Calculated properties

We ran r2SCAN on AlLaPt in Pnma and found that its average phonon frequency of the La atoms is 103 cm^-1, its average phonon frequency of the Pt atoms is 82 cm^-1 and its average phonon frequency of the Al atoms is 235 cm^-1.